Simulation summary

Q: What does DFT-r2SCAN give for Ba2Bi in I4/mmm?
A: The density of states within about 0.4 eV of the Fermi level is 0.519 states/eV per atom.